Within RPBE on rescaled PBEsol geometries, a free-standing 2.2 nm thick (111) film of Ni (space group Fm-3m) (11 atomic layers, 300 K, current along [1-21]) (remark: not checked against measurements) is found to have a ballistic conductance per width of 42.3 G₀/nm, a ballistic conductance per cross-sectional area of 1.45 ×10¹⁵ S/m², a ratio to the bulk's ballistic conductance per area of 0.838, a ratio to the bulk's conductivity (at the same constant relaxation time) of 0.838 and a share of the ballistic conductance in the majority spin channel of 32 %. Within PBEsol + non-self-consistent spin-orbit coupling on rescaled r²SCAN geometries, an unsupported 0.71-nm-thick nanosheet with (0001) faces, made of WC (space group P6̄m2) (5 atomic layers, both faces W-terminated, with 6.8 O atoms/nm² adsorbed in an ordered layer on the top face, 300 K, current along [1-100]) (remark: not checked against measurements) is found to have a ballistic conductance per width of 4.62 G₀/nm, a ballistic conductance per cross-sectional area of 0.507 ×10¹⁵ S/m², a ratio to the bulk's ballistic conductance per area of 1.70, a ratio to the bulk's conductivity (at the same constant relaxation time) of 1.52 and a ratio to the clean film's ballistic conductance (along the same crystal direction) of 0.753.